{"compound": "FeBe3", "space_group": "P4/mmm", "system": "-1.6% uniaxial strain along [110]", "method": "r2SCAN meta-GGA", "remark": "not the ground state", "magnetization M [μ_B/atom]": 0.00}
{"compound": "Ta2NbTiS8", "space_group": "No. 25", "method": "r2SCAN+SOC", "magnetization M [μ_B/atom]": 0.07}